Calculated properties

[r2SCAN] Sn2Se5 (space group C2/m, No. 12): mean atomic volume = 30.3 Å^3/atom
[PBEsol] Ti2TaAl5 (space group Pmm2, No. 25): mean atomic volume = 15.7 Å^3/atom